Calculated properties

With r2SCAN meta-GGA, we obtain for an In atom (with a share of the trapped electrons; neighbours O at 2.13, 2.15, 2.25 and 2.33 Å; nearest metal In at 2.96 Å; 1.65 Å from the defect) at an O vacancy (charge 0; the missing O was bonded to 3 In; nearest metals In at 1.7 Å, In at 1.9 Å, In at 2.0 Å, Zn at 3.1 Å and Zn at 3.4 Å) in amorphous InGaZnO4 of low density (4.75 g/cm³) (remark: not checked against measurements; a learned potential made the glass; with the core hole its sign may differ) an initial-state In 1s binding-energy shift (relative to its element's mean in the defect-free film) of 0.06 eV and an initial-state In 1s binding-energy shift (relative to the same atom without the defect) of 0.46 eV.